Simulation summary

rhombohedral KHoS2(0001) on trigonal MgI2(0001) | r²SCAN+rVV10 with HSE06 band edges (remark: 4f levels left out) | valence offset (film less substrate) 3.54 eV | conduction offset (film less substrate) 2.58 eV
P21/c LaTaO4(001) on I41/amd ZrSiO4(110) | r²SCAN+rVV10 | work of separation 1.34 J/m² | shortest distance across 2.01 Å | interface dipole -1.49 eV